First-principles data

Calculations on ZrP2 in P4/nmm with DFT-r2SCAN yield a Zr 4d electron count per atom (filled states) of 3.1, a Zr 4d-band center vs. EF (occupied states) of -3.36 eV, a P 3p electron count per atom (filled states) of 3.5 and a P 3p-band center vs. EF (occupied states) of -3.58 eV.

Calculations on C19H25NO8 in P1 with r2SCAN+rVV10 yield a K0 of 12 GPa.

Calculations on intermetallic Sc2Ru4Al3 in P-3m1 with DFT-r2SCAN yield a Ru–Ru nearest-neighbor distance of 2.46 Å, a nearest-neighbour Ru–Al distance of 2.55 Å and a nearest-neighbour Sc–Ru distance of 2.64 Å.

With DFT-r2SCAN, we obtain for intermetallic La3MgAl in Cmcm a mean atoms-in-molecules (AIM) charge on La of 0.64 e, a mean atoms-in-molecules (AIM) charge on Mg of -0.22 e and a mean atoms-in-molecules (AIM) charge on Al of -1.71 e.

Calculations on intermetallic ScMgAg4 in Cmmm with DFT-r2SCAN (remark: metallic, and in good metals electrons carry most of the heat) yield a B/G ratio of 3.26, a longitudinal elastic wave velocity (vl) of 4.05 km/s, a vt of 1.89 km/s, a mean sound velocity vm of 2.13 km/s, a ΘD of 241 K and a minimum lattice thermal conductivity κ_min of 0.63 W/(m·K).

With DFT-r2SCAN, we obtain for intermetallic MnPdAuZn in I-4m2 a nearest-neighbour Mn–Au distance of 2.70 Å, a nearest-neighbour Mn–Pd distance of 2.70 Å and a nearest-neighbour Pd–Zn distance of 2.70 Å.

Calculations on intermetallic La6RhAu3 in P21/c with DFT-r2SCAN yield a heat of formation of -0.67 eV atom⁻¹.

With DFT-r2SCAN, we obtain for intermetallic LaAu2Sn3 in C2/m a volume-specific absorption cross-section σ_abs/V of a small sphere in H₂O (400–700 nm) of 14 μm²/μm³ and a volume-specific absorption cross-section σ_abs/V of a small sphere in H₂O (700–1350 nm) of 3.8 μm²/μm³.